First-principles data

formula, method, ΔEv (SnWO4 relative to Ta3N5) [eV], ΔEc (SnWO4 relative to Ta3N5) [eV]
Pnna SnWO4(010) on Cmcm Ta3N5(110), r2SCAN+rVV10 with HSE06 band edges, 0.377, -0.0798